Computed values

Crystal, Space group, Theory, Remark, Formation energy per atom [eV/atom]
ZnCu₂SnO₄, P4mm, rev-vdW-DF2, -, -0.9
Suzuki-type Li₆MgBr₈, Fm3̄m, DFT-PBEsol, -, -1.7
Bi₇AsSe₄, P3m1, revPBE+D3(BJ), doubtful: it includes the strain energy of another functional's geometry, -0.2
MoCu, R-3m, DFT-PBE, doubtful: it includes the strain energy of another functional's geometry, 0.3